Simulation summary

Task: estimate the r2SCAN result for perovskite bismuth indate in Pna2$_{1}$ ((100) plane strained biaxially by +1.5%).
Answer: median photon energy hν for optical transitions 6.418 eV, strain energy 2.066 meV per atom and half-trace of the in-plane stress tensor (compression negative) 1.807 GPa

Task: estimate the MS-PBEl result for tetragonal HfV$_{2}$WO$_{10}$ in P4 (under 10 GPa pressure).
Answer: median photon energy hν for optical transitions 5.869 eV

Q: What does GAM give for Pb3HgSe2Te2 in Amm2?
A: The median photon energy hν for optical transitions is 2.413 eV.

Task: estimate the PBEsol result for monoclinic tantalum pentoxide in C2/m (applied [001]–[010] shear of +1.5%).
Answer: median photon energy hν for optical transitions 7.035 eV, strain energy 0.261 meV per atom and shear stress 0.309 GPa

Q: What does r2SCAN give for trigonal Sr$_{3}$PbHf$_{2}$O$_{9}$ in P-3m1?
A: The median photon energy hν for optical transitions is 8.431 eV.

Q: What does OFR2 give for SnTe in P63/mmc (started as wurtzite)?
A: The median photon energy hν for optical transitions is 1.592 eV.

Q: What does MGGAC give for Ag2HgSiS4 in Pmn21 (-4.5% biaxial strain in the (001) plane)?
A: The median photon energy hν for optical transitions is 6.370 eV.

Task: estimate the PBEsol result for Ba3Lu2S6 in I4/mmm.
Answer: median photon energy hν for optical transitions 5.535 eV

Q: What does HSE06+BSE give for delafossite silver aluminate in R-3m (-0.75% [11-20] uniaxial strain)?
A: The median photon energy hν for optical transitions is 5.324 eV.

Task: estimate the r2SCAN result for monoclinic Sr$_{3}$MoO$_{6}$ in C2/m (under 5 GPa pressure).
Answer: median photon energy hν for optical transitions 7.909 eV

Q: What does r2SCAN give for In4AlP4Sb in Imm2 (+1.5% biaxial strain in the (001) plane)?
A: The median photon energy hν for optical transitions is 4.203 eV, the strain energy is 3.296 meV per atom and the half-trace of the in-plane stress tensor (compression negative) is 1.328 GPa.

Q: What does SCAN give for trigonal BaHfSb$_{2}$O$_{8}$ in P-3m1?
A: The median photon energy hν for optical transitions is 8.613 eV.

Task: estimate the SG4 result for perovskite MgGeO3 in Pnma.
Answer: median photon energy hν for optical transitions 10.06 eV

Task: estimate the HLE16 result for rhombohedral CsBrI$_{6}$ in R-3m.
Answer: median photon energy hν for optical transitions 2.663 eV

Q: What does rev-vdW-DF2 give for 2H-tungsten ditelluride (+1.5% [11-20] uniaxial strain)?
A: The median photon energy hν for optical transitions is 3.225 eV, the strain energy is 2.126 meV per atom and the applied uniaxial stress (σ > 0 for tension) is 1.775 GPa.

Q: What does PBEsol give for tetragonal AgAsF$_{4}$ in P4/mmm?
A: The median photon energy hν for optical transitions is 6.590 eV.

Q: What does r2SCAN+D3(BJ) give for HfTi2S4Se2 in P-3m1?
A: The median photon energy hν for optical transitions is 2.041 eV.

Task: estimate the PBEsol result for tetragonal Cs$_{2}$Ca$_{2}$PAs in P4mm.
Answer: median photon energy hν for optical transitions 3.726 eV and hole conductivity effective mass (directional harmonic mean) 0.986 m₀

Q: What does PBEsol give for monoclinic Li$_{8}$Se$_{3}$SO$_{16}$ in P2?
A: The median photon energy hν for optical transitions is 9.816 eV.

Task: estimate the TASK result for tetragonal YAlO$_{2}$S in P4mm (biaxially strained by -3.6% in the (001) plane, cell otherwise fixed).
Answer: median photon energy hν for optical transitions 9.967 eV

Q: What does rev-vdW-DF2 give for MoS2 in P-6m2?
A: The median photon energy hν for optical transitions is 3.885 eV.

Q: What does r2SCAN+D3(BJ) give for fcc argon in Fm-3m?
A: The median photon energy hν for optical transitions is 15.97 eV.

Task: estimate the PBEsol result for Ti2PtNiSi2 in R3m (+2.4% uniaxial strain along [11-20]).
Answer: median photon energy hν for optical transitions 2.626 eV, strain energy 5.688 meV per atom and applied uniaxial stress (σ > 0 for tension) 5.145 GPa

Q: What does r2SCAN give for trigonal Ag$_{2}$InGaO$_{4}$ in P312?
A: The median photon energy hν for optical transitions is 5.534 eV and the relative energy vs. P-3m1 ordering is -28.85 meV per atom.

Task: estimate the r2SCAN result for trigonal Sr$_{2}$SH$_{2}$ in P-3m1 (applied [1-100]–[0001] shear of +6.75%).
Answer: median photon energy hν for optical transitions 7.077 eV, strain energy 10.09 meV per atom and shear stress 2.263 GPa

Q: What does PBEsol give for chalcopyrite copper gallium diselenide in I-42d ((110) plane strained biaxially by -1.6%)?
A: The median photon energy hν for optical transitions is 3.259 eV, the strain energy is 4.637 meV per atom and the half-trace of the in-plane stress tensor (compression negative) is -2.110 GPa.

Task: estimate the SOGGA result for tetragonal MgSnS$_{2}$ in P4/nmm.
Answer: median photon energy hν for optical transitions 3.216 eV

Q: What does r2SCAN give for AuAlTiSe4 in I-4 (on the lattice of AgAlTiSe4)?
A: The median photon energy hν for optical transitions is 3.142 eV.

Task: estimate the r2SCAN result for Li2LaYS4 in I-4m2 (on the lattice of Li2YLuS4).
Answer: median photon energy hν for optical transitions 6.490 eV

Q: What does r2SCAN give for tetragonal bismuth arsenate in I4$_{1}$/amd?
A: The median photon energy hν for optical transitions is 7.710 eV.

Task: estimate the r2SCAN result for trigonal CsKGe$_{2}$Sb$_{2}$ in P3m1 (lattice fixed to that of CsKGe$_{2}$As$_{2}$).
Answer: median photon energy hν for optical transitions 3.548 eV

Task: estimate the r2SCAN result for wurtzite-derived zinc silicon nitride (applied [100]–[010] shear of +1.8%).
Answer: median photon energy hν for optical transitions 9.501 eV, strain energy 1.412 meV per atom and shear stress 2.439 GPa